Computed values

1. wurtzite-phase AlN (0001) layer between two grounded N-terminated NbN (111) contacts, 8 cation planes thick, rock-salt NbN strained to fit the film, abrupt single-domain model, at the interface that the polarization points toward: r2SCAN+rVV10 (remark: not checked against measurements; an electrode reconstructed) out-of-plane separation Δz between the film's outermost cations and the electrode's terminating plane 1.90 Å, interface-plane rumpling on the electrode side 0.00 Å, area-normalized Bader charge of the adjacent half-electrode -6.47 e/nm², mean QTAIM charge of the outermost N atoms in the film -2.39 e, largest outward offset of the film's N from its terminal cation layer -0.56 Å
2. orthorhombic (Pca2_1) HfO2(001) ferroelectric capacitor with O-terminated RuO2(100) electrodes at zero bias, 8 cation planes thick, rutile RuO2 strained to fit the film, abrupt single-domain model, polarization counted from cubic fluorite, at the interface that the polarization points toward: r2SCAN+rVV10 (remark: not checked against measurements; an electrode reconstructed; the film reconstructed here) out-of-plane separation Δz between the film's outermost cations and the electrode's terminating plane 1.43 Å, interface-plane rumpling on the electrode side 0.73 Å, area-normalized Bader charge of the adjacent half-electrode -2.26 e/nm², mean QTAIM charge of the outermost O atoms in the film -1.14 e, largest outward offset of the film's O from its terminal cation layer 1.36 Å
3. a shorted capacitor of tetragonal (P4mm) PbTiO3 (001) between Pt(001) electrodes, 13 cation planes thick, ending in PbO, fcc Pt strained to fit the film, abrupt single-domain model, at the interface that the polarization points away from: r2SCAN+rVV10 (remark: not checked against measurements) out-of-plane separation Δz between the film's outermost cations and the electrode's terminating plane 2.60 Å, interface-plane rumpling on the electrode side 0.30 Å, area-normalized Bader charge of the adjacent half-electrode 0.85 e/nm², mean QTAIM charge of the outermost O atoms in the film -1.06 e, largest outward offset of the film's O from its terminal cation layer 0.46 Å
4. metal–insulator–metal stack (P42/nmc ZrO2 (100) film, CoSi2 (001) electrodes with Si termination, short-circuited), 8 cation planes thick, clamped to the polar phase's lattice, pseudocubic indices, fourfold axis in the plane along the polar phase's long axis, fluorite-type CoSi2 strained to fit the film, abrupt single-domain model, at the wider of its two interfaces: r2SCAN+rVV10 (remark: not checked against measurements; the film's middle turned polar; the film reconstructed here) out-of-plane separation Δz between the film's outermost cations and the electrode's terminating plane 2.48 Å, interface-plane rumpling on the electrode side 0.11 Å, area-normalized Bader charge of the adjacent half-electrode 2.80 e/nm², mean QTAIM charge of the outermost O atoms in the film -1.49 e, largest outward offset of the film's O from its terminal cation layer 0.86 Å
5. ferroelectric Pca2_1 Hf0.5Zr0.5O2(001) film sandwiched between Mo(110) electrodes under short-circuit conditions, 8 cation planes thick, ordered alloy, bcc Mo strained to fit the film, abrupt single-domain model, polarization counted from cubic fluorite, with 1/2 O removed for each outermost cation at its top interface, polarized toward the top interface, at the interface that the polarization points away from: r2SCAN+rVV10 (remark: not checked against measurements) out-of-plane separation Δz between the film's outermost cations and the electrode's terminating plane 2.77 Å, interface-plane rumpling on the electrode side 0.28 Å, area-normalized Bader charge of the adjacent half-electrode 2.97 e/nm², mean QTAIM charge of the outermost O atoms in the film -1.25 e, largest outward offset of the film's O from its terminal cation layer 1.47 Å
6. short-circuited SrRuO3/BaTiO3/SrRuO3 (001) capacitor with a tetragonal P4mm film and SrO-terminated electrodes, 17 cation planes thick, ending in TiO2, cubic perovskite SrRuO3 strained to fit the film, abrupt single-domain model, with Hf in place of all the outermost cations at its top interface, polarized away from the top interface, at the interface that the polarization points toward: r2SCAN+rVV10 (remark: not checked against measurements) out-of-plane separation Δz between the film's outermost cations and the electrode's terminating plane 1.88 Å, interface-plane rumpling on the electrode side 0.09 Å, area-normalized Bader charge of the adjacent half-electrode 0.85 e/nm², mean QTAIM charge of the outermost O atoms in the film -1.31 e, largest outward offset of the film's O from its terminal cation layer -0.06 Å
7. a shorted capacitor of polar (Pca21) Hf0.5Zr0.5O2 (001) between W(110) electrodes, 8 cation planes thick, ordered alloy, bcc W strained to fit the film, abrupt single-domain model, polarization counted from cubic fluorite, with 1/2 O removed and 1/2 N added for each outermost cation at its top interface, polarized toward the top interface, at the interface that the polarization points away from: r2SCAN+rVV10 (remark: not checked against measurements) out-of-plane separation Δz between the film's outermost cations and the electrode's terminating plane 2.78 Å, interface-plane rumpling on the electrode side 0.24 Å, area-normalized Bader charge of the adjacent half-electrode 3.11 e/nm², mean QTAIM charge of the outermost O atoms in the film -1.26 e, largest outward offset of the film's O from its terminal cation layer 1.47 Å
8. orthorhombic (Pca2_1) Hf0.5Zr0.5O2(001) ferroelectric capacitor with Ti-terminated TiN(111) electrodes at zero bias, 8 cation planes thick, ordered alloy, at +2% biaxial strain, rock-salt TiN strained to fit the film, abrupt single-domain model, polarization counted from cubic fluorite, at the interface that the polarization points toward: r2SCAN+rVV10 (remark: not checked against measurements; the film reconstructed here) out-of-plane separation Δz between the film's outermost cations and the electrode's terminating plane 2.60 Å, interface-plane rumpling on the electrode side 0.25 Å, area-normalized Bader charge of the adjacent half-electrode 5.99 e/nm², mean QTAIM charge of the outermost O atoms in the film -1.40 e, largest outward offset of the film's O from its terminal cation layer 1.53 Å